compound	case	theory	remark	E_seg at the most stable segregation site, relative to an interstitial site in bulk W (negative if bound) [eV]
B at the Σ5 (210)[001] symmetric tilt grain boundary in bcc W	one solute atom per 0.90 nm²	RPBE	the same calculation in r2SCAN missed its lab check	-3.95